First-principles data

| compound | symmetry | system | functional | remark | result |
|---|---|---|---|---|---|
| gas-phase reaction MnCp(CO)2(NH3) → MnCp(CO)2 + NH3 | - | - | a collision-limit estimate on r2SCAN-D4//PBE0-D3(BJ) | not checked against measurements; a ground state's spin is unsure | log10 of the upper-bound first-order rate constant (s⁻¹) in the high-pressure limit at 200 °C 6.0; log10 of the upper-bound first-order rate constant (s⁻¹) in the high-pressure limit at 300 °C 8.3; log10 of the upper-bound first-order rate constant (s⁻¹) in the high-pressure limit at 400 °C 9.8 |
| w-Al0.67Sc0.33N:(Mg,O) with Mg substituting 2.08% of cations and O substituting 2.08% of anions | - | stress-free, single Al31Sc16MgN47O special quasirandom structure, collective polarization reversal through the hexagonal-BN-like intermediate | GGA-PBEsol | not checked against measurements | polarization switching barrier 50.5 meV per formula unit; reaction energy of polarization switching, E_final − E_initial, without dopant rearrangement 4.6 meV per formula unit |
| initially bare TiN(100), after replacing 1.4 N per nm² by O | - | removal of one surface atom as Ti(g), 0.71 nm² cell | RPBE//r2SCAN+rVV10 | not checked against measurements; an upper bound | ΔE_rem (minimum over sites found, any ligands supplied by the surface) 7.48 eV |
| amorphous mixed oxide of indium, gallium and zinc in the atomic proportions 1:2:1 | - | Ga atom (bonded to 4 O; 3.78 Å from the defect) at interstitial H (charge +1; as a hydroxyl; nearest metals Ga at 2.3 Å, Zn at 2.4 Å, Ga at 2.5 Å, Zn at 2.7 Å and Ga at 2.9 Å) | LAK on r2SCAN geometries | such values missed their lab check; a learned potential made the glass | ⁷¹Ga quadrupole coupling C_Q (eQV_zz/h) 17.8 MHz |
| HfRh3B | Pm-3m | r2SCAN structure | HSE06 + Boltzmann transport with a constant mean free path | the same calculation in r2SCAN missed its lab check; its Fermi surface is small, so slight doping could change this greatly; it has a gap, or nearly one, in some functional, so may be no metal; the mean Hall coefficient's sign depends on the scattering that is assumed | ordinary RH at 295 K (low-field limit, negative if electron-like) -279 ×10⁻¹⁰ m³/C |
| monoclinic HfO2 | P21/c | interstitial W, charge -3, spin 1/2, about C1 symmetry, nucleus: O with 3 Hf at 2.01 to 2.15 Å, 3.14 Å from the atom with the most spin | PBEsol on HSE06 geometries | this charge is never the stable one | isotropic ¹⁷O HFCC -16.3 MHz; ¹⁷O anisotropic hfi parameter (A∥ − a)/2 -5.29 MHz; CQ(¹⁷O) 0.99 MHz; Voronoi spin population of the atom 0.051 electrons |
| CaSi2 | R-3m | 0.2 at.% excess Si | r2SCAN + transition-state theory with r2SCAN vibrations | this method missed its lab check on diffusion in compounds; a lower path may exist | activation energy for net-transport (non-tracer) diffusion of whole formula units along the c axis at 300 °C 5.43 eV; base-10 logarithm of the formula-unit diffusion coefficient for net, non-tracer transport parallel to c, in cm²/s, at 100 °C -73.2; base-10 logarithm of the formula-unit diffusion coefficient for net, non-tracer transport parallel to c, in cm²/s, at 300 °C -47.6; base-10 logarithm of the formula-unit diffusion coefficient for net, non-tracer transport parallel to c, in cm²/s, at 400 °C -40.5; D0 for net transport of whole formula units (not tracer), ∥ c 2 cm²/s; pressure-derived activation volume Va of the formula-unit mass-transport diffusivity (non-tracer), along [001] 1.73 atomic volumes |
| Si substituting for Ni at the coincidence interface of NiAl(110) with two sheets of graphene | - | 1 solute atom/1.04 nm², supercell matching 9:20 surface cells, rotation θ = 30°, ε(graphene) = 0.8%, -1.2% | RPBE+D4 | the same calculation in r2SCAN missed its lab check; an idealized interface, with no sites tried inside the graphene; a lower, rearranged form isn't counted | Δ(2γ_int) per solute atom in the Rice-Wang model, solute on the NiAl fracture surface (negative = embrittling) 0.01 eV |